Zr5SiSb3 (P63/mcm), (0001) surface plane
functional: DFT-r2SCAN
surface energy: 1.41 J/m2

Cs2Ag3Bi2 (R-3m), (0001) surface
functional: DFT-r2SCAN
surface energy: 0.02 J/m2

TiAlN2 (P4/mmm), (110) surface plane
functional: DFT-r2SCAN
surface energy: 1.42 J/m2

Al2Co3B2 (Cmmm), (111) surface plane, non-spin-polarized
functional: r²SCAN+rVV10
surface energy: 2.12 J/m2